DFT results

Crystal, System, Functional, Remark, "Work of cleaving inside the Cu, leaving its interfacial layer attached [J/m²]"
the coincidence interface of Cu(111) with β-Si3N4(0001), "matched at 9:1 surface cells, rotated by 0°, Si3N4 strained by -0.3% and -0.3%", r²SCAN+rVV10, not checked against measurements; an idealized interface, 3.20